Calculated properties

compound	functional	remark	substitution energy (Ta taken from solid Ta, Ni returned to ferromagnetic solid Ni) [eV]
substitutional Ta at the Ni site 4.2 Å below the Al/Ni-terminated NiAl(110) surface	rev-vdW-DF2	this method missed its lab check on pure metals	2.61